When Li2ZnSnS4 [#7] is calculated with r²SCAN, the square root of the a-axis mean-square displacement of Sn at 298 K is 0.099 Å, the u_rms(Sn) along b at 298 K is 0.099 Å, the square root of the c-axis mean-square displacement (MSD) of Sn at 298 K is 0.101 Å, the square root of the a-axis mean-square displacement of S at 298 K is 0.109 Å, the u_rms(S) along b at 298 K is 0.112 Å and the square root of the c-axis mean-square displacement (MSD) of S at 298 K is 0.110 Å.

When AgBi2RuO8 [#65] is calculated with r²SCAN, the square root of the a-axis mean-square displacement of Ag at 298 K is 0.066 Å, the u_rms(Ag) along b at 298 K is 0.107 Å, the square root of the c-axis mean-square displacement (MSD) of Ag at 298 K is 0.063 Å, the square root of the a-axis mean-square displacement of Bi at 298 K is 0.081 Å, the u_rms(Bi) along b at 298 K is 0.072 Å and the square root of the c-axis mean-square displacement (MSD) of Bi at 298 K is 0.060 Å.